We ran r2SCAN on Sr3Al2HfO9 (P-3m1) and found that its interband ε2 (3 eV) is 0.34 and its interband ε2 (5 eV) is 0.01.